First-principles data

At the DFT (r2SCAN) level, CdBeSe2 (space group #31) shows a cadmium 4d occupation number per atom of 10, a DOS-weighted average of E − E_VBM over occupied Cd 4d states of -8.21 eV, a selenium 4p occupation number per atom of 4.8 and a DOS-weighted average of E − E_VBM over occupied Se 4p states of -2.61 eV.
At the DFT (r2SCAN) level, HfO2 (hafnia) (space group #60) shows a hafnium 5d occupation number per atom of 1.6, a DOS-weighted average of E − E_VBM over occupied Hf 5d states of -2.98 eV, an oxygen 2p occupation number per atom of 5.0 and a DOS-weighted average of E − E_VBM over occupied O 2p states of -1.95 eV.
According to r2SCAN+rVV10, C6H12N2O7Te (space group #2) has a carbon 2p occupation number per atom of 2.7, a DOS-weighted average of E − E_VBM over occupied C 2p states of -4.62 eV, a hydrogen 1s occupation number per atom of 0.5, a DOS-weighted average of E − E_VBM over occupied H 1s states of -6.00 eV, an oxygen 2p occupation number per atom of 5.0 and a DOS-weighted average of E − E_VBM over occupied O 2p states of -2.86 eV.
At the DFT (r2SCAN) level, BiRh3Te5 (space group #10) shows a bismuth 6s occupation number per atom of 1.8, a mean energy of the filled bismuth 6s states measured from the Fermi level of -11.41 eV, a bismuth 6p occupation number per atom of 3.0, a mean energy of the filled bismuth 6p states measured from the Fermi level of -3.46 eV, a rhodium 4d occupation number per atom of 8.3 and a mean energy of the filled rhodium 4d states measured from the Fermi level of -3.10 eV.
According to r2SCAN+rVV10, Sn2(SO4)F2·H2O (space group P21/c) has a sulfur 3p occupation number per atom of 1.2, a DOS-weighted average of E − E_VBM over occupied S 3p states of -7.04 eV, an oxygen 2p occupation number per atom of 4.9, a DOS-weighted average of E − E_VBM over occupied O 2p states of -4.16 eV, a fluorine 2p occupation number per atom of 5.6 and a DOS-weighted average of E − E_VBM over occupied F 2p states of -4.32 eV.
According to DFT (r2SCAN), Pr6Pd13Cd4 (space group Im-3m) has a praseodymium 5d occupation number per atom of 2.2, a mean energy of the filled praseodymium 5d states measured from the Fermi level of -2.53 eV, a palladium 4d occupation number per atom of 9.4, a mean energy of the filled palladium 4d states measured from the Fermi level of -3.03 eV, a cadmium 4d occupation number per atom of 9.9 and a mean energy of the filled cadmium 4d states measured from the Fermi level of -9.11 eV.
At the DFT (r2SCAN) level, Cd5(AsO4)3Cl (space group P63/m) shows an oxygen 2p occupation number per atom of 5.1, a DOS-weighted average of E − E_VBM over occupied O 2p states of -2.77 eV, a chlorine 3p occupation number per atom of 5.7 and a DOS-weighted average of E − E_VBM over occupied Cl 3p states of -1.96 eV.
At the r2SCAN+rVV10 level, C24H30Cl2N6Pd (space group #2) shows a nitrogen 2p occupation number per atom of 3.3, a DOS-weighted average of E − E_VBM over occupied N 2p states of -5.08 eV, a hydrogen 1s occupation number per atom of 0.7, a DOS-weighted average of E − E_VBM over occupied H 1s states of -5.48 eV, a palladium 4d occupation number per atom of 8.8 and a DOS-weighted average of E − E_VBM over occupied Pd 4d states of -1.51 eV.
At the DFT (r2SCAN) level, La3Co7Pd2 (space group R-3m) shows a lanthanum 5d occupation number per atom of 2.6, a mean energy of the filled lanthanum 5d states measured from the Fermi level of -2.51 eV, a lanthanum 4f occupation number per atom of 0.2, a mean energy of the filled lanthanum 4f states measured from the Fermi level of -1.78 eV, a cobalt 3d occupation number per atom of 7.7 and a mean energy of the filled cobalt 3d states measured from the Fermi level of -2.22 eV.
At the DFT (r2SCAN) level, La2H4Po (space group #166) shows a polonium 6p occupation number per atom of 4.4 and a DOS-weighted average of E − E_VBM over occupied Po 6p states of -1.57 eV.
According to DFT (r2SCAN), Nb12PtAu3 (space group #47) has a niobium 4d occupation number per atom of 4.3, a mean energy of the filled niobium 4d states measured from the Fermi level of -2.14 eV, a platinum 5d occupation number per atom of 8.7, a mean energy of the filled platinum 5d states measured from the Fermi level of -4.40 eV, a gold 5d occupation number per atom of 9.4 and a mean energy of the filled gold 5d states measured from the Fermi level of -5.73 eV.
At the DFT (r2SCAN) level, Rh3S8 (space group #148) shows a rhodium 4d occupation number per atom of 7.9, a mean energy of the filled rhodium 4d states measured from the Fermi level of -3.87 eV, a sulfur 3p occupation number per atom of 4.2 and a mean energy of the filled sulfur 3p states measured from the Fermi level of -5.29 eV.
According to DFT (r2SCAN), RbAcSiO4 (space group P21/m) has a rubidium 4p occupation number per atom of 5.9, a DOS-weighted average of E − E_VBM over occupied Rb 4p states of -9.13 eV, an actinium 6d occupation number per atom of 1.1, a DOS-weighted average of E − E_VBM over occupied Ac 6d states of -2.23 eV, an actinium 5f occupation number per atom of 0.4 and a DOS-weighted average of E − E_VBM over occupied Ac 5f states of -1.86 eV.
According to r2SCAN+rVV10, Ca3PtSb2 (space group #62) has a platinum 5d occupation number per atom of 9.4, a DOS-weighted average of E − E_VBM over occupied Pt 5d states of -3.25 eV, an antimony 5s occupation number per atom of 1.7, a DOS-weighted average of E − E_VBM over occupied Sb 5s states of -9.58 eV, an antimony 5p occupation number per atom of 4.6 and a DOS-weighted average of E − E_VBM over occupied Sb 5p states of -2.54 eV.
At the r2SCAN+rVV10 level, Er(IO3)3·2H2O (space group P-1) shows an erbium 5d occupation number per atom of 1.2, a DOS-weighted average of E − E_VBM over occupied Er 5d states of -3.34 eV, a hydrogen 1s occupation number per atom of 0.4, a DOS-weighted average of E − E_VBM over occupied H 1s states of -6.62 eV, an iodine 5p occupation number per atom of 2.2 and a DOS-weighted average of E − E_VBM over occupied I 5p states of -4.85 eV.
According to DFT (r2SCAN), NaPtUS3 (space group #63) has a platinum 5d occupation number per atom of 8.9, a DOS-weighted average of E − E_VBM over occupied Pt 5d states of -2.52 eV, a uranium 6d occupation number per atom of 2.7, a uranium 5f occupation number per atom of 2.9, a DOS-weighted average of E − E_VBM over occupied U 5f states of -0.98 eV and a sulfur 3p occupation number per atom of 4.4.